{"formula": "MgSiO3", "sg": "R3c", "xc": "rigid-ion Morse (force field)", "modulus of rigidity (Hill average) [GPa]": 93.32, "Young's modulus (Voigt–Reuss–Hill average) [GPa]": 243.6, "elastic constant C11 [GPa]": 423.4, "elastic constant C12 [GPa]": 175.0, "elastic constant C13 [GPa]": 97.79, "elastic constant C33 [GPa]": 323.8, "observed": "MgSiO3 (bridgmanite (perovskite)): shear modulus = 175 GPa (polycrystal, 298 K, Brillouin scattering); MgSiO3 (phase not stated): Young's modulus = 90 GPa (ceramic)"}
{"formula": "Ge2BiSbTe2Se3", "sg": "Cm", "xc": "SevenNet-0 (machine-learned potential)", "remark": "doubtful: the cell and its end members may not have kept one structure", "energy of mixing ΔE_mix (reference states: Ge2BiSbTe5 and Ge2BiSbSe5, both in space group Cm) [meV per atom]": -7.779}
{"formula": "La3Pd2", "sg": "R-3", "xc": "PBEsol", "formation energy [eV atom⁻¹]": -0.61}
{"formula": "In4NAs2Sb", "sg": "Pmm2", "xc": "LDA", "remark": "doubtful: it includes the strain energy of another functional's geometry", "formation energy [eV atom⁻¹]": 0.01}
{"formula": "cubic RbBH4(0 0 1) slab", "sg": "F-43m", "case": "7.0 Å film", "xc": "HSE06", "calculated E_g (direct) [eV]": 6.694}
{"formula": "beta-Sn3N4", "sg": "P63/m", "case": "(0001) surface, 5.2 Å film", "xc": "PBEsol", "remark": "doubtful: it includes the strain energy of another functional's geometry", "surface energy σ [J/m2]": 1.72}
{"formula": "BiSbSeTe2", "sg": "C2/m", "case": "sheet, 1 layer", "xc": "PBE+D3(BJ)", "⟨d_NN⟩ [angstrom]": 2.997, "vertical height h between the lowest and highest atoms [angstrom]": 7.220, "cell parameter a [angstrom]": 4.215, "lattice constant b [angstrom]": 7.319}
{"formula": "TiS2", "sg": "P63/mmc", "case": "two-dimensional structure, 1 layer", "xc": "LDA", "ionisation energy [eV]": 6.82}
{"formula": "CoNi2Al3(10-10) slab", "sg": "P-3m1", "case": "3.5 Å film", "xc": "EAM (force field)", "surface energy σ [J/m2]": 2.79}
{"formula": "Zr2Ni2In", "sg": "P4/mbm", "case": "(100) surface, 3.6 Å film", "xc": "SevenNet-l3i5 (machine-learned potential)", "surface energy σ [J/m2]": 1.49}
{"formula": "VSSe", "sg": "P63mc", "case": "two-dimensional structure, 2 layers", "xc": "LDA", "remark": "doubtful", "electron work function [eV]": 5.57}
{"formula": "rock-salt SnP", "sg": "Fm-3m", "xc": "PBE+D3(BJ)", "Poisson's ratio ν_H in the Hill approximation": 0.265, "polycrystalline P-wave velocity [km/s]": 4.896, "isotropic aggregate V_S [km/s]": 2.771, "elastic Debye temperature θ_D [K]": 330.3}
{"formula": "cotunnite (PbCl2)", "sg": "Pnma", "case": "(0 1 0) facet, 9.0 Å film", "xc": "PET-OMAD-S (machine-learned potential)", "surface energy σ [J/m2]": 0.13}
{"formula": "Fe3NiB2(1 1 0) slab", "sg": "Fmm2", "case": "3.6 Å film", "xc": "PBEsol", "electron work function [eV]": 4.52}
{"formula": "alpha-cristobalite GeO2", "xc": "PBE", "formation energy [eV atom⁻¹]": -1.61, "observed": "GeO2 (amorphous): formation enthalpy = -129.08 kcal/mol"}
{"formula": "ordered Hf0.5Zr0.5O2", "sg": "P21/m", "case": "neutral Li in an interstitial position, 24-atom cell", "xc": "PBE", "net spin magnetization integrated over the cell [Bohr magnetons]": 1, "highest spin moment of any atom [Bohr magnetons]": 0.259}
{"formula": "Al3P2As", "sg": "Cm", "xc": "HSE06", "calculated widest band gap in the vicinity of the Fermi level [eV]": 2.131, "calculated energy gap between occupied and unoccupied states [eV]": 2.131}
{"formula": "Ta2WMoAl12", "sg": "Pmmm", "case": "neutral Al vacancy (site 6 of 6), 32-atom cell", "xc": "PBEsol", "average nearest-neighbor outward relaxation at the defect site [angstrom]": -0.057, "largest host-atom relaxation distance [angstrom]": 0.145}
{"formula": "Pt3Se4Te2", "sg": "P3m1", "case": "two-dimensional structure, 1 layer", "xc": "r²SCAN", "N(E) within ~0.2 eV of E_F [states/eV per atom]": 0.229}
{"formula": "ordered Li2S0.5Se0.5", "sg": "R-3m", "xc": "PBE", "formation energy [eV atom⁻¹]": -1.30}
{"formula": "α-Ga2O3", "sg": "R-3c", "case": "(0001) surface, 9.1 Å film", "xc": "PBE", "ionisation energy [eV]": 6.85}
{"formula": "Au2InSn2Sb", "sg": "P-4m2", "case": "neutral Sb vacancy, 24-atom cell", "xc": "PBEsol", "N(E) within ~0.4 eV of E_F [states/eV per atom]": 0.433}
{"formula": "3R-MoS2", "sg": "R3m", "case": "two-dimensional structure, 2 layers", "xc": "HSE06@PBE", "remark": "doubtful", "E_vac − E_CBM [eV]": 3.85, "observed": "MoS2 (P63/mmc): electron affinity = 4 eV"}
{"formula": "LaIn3(1 1 1) slab", "sg": "Pm-3m", "case": "8.3 Å film", "xc": "PBE", "surface energy σ [J/m2]": 0.72}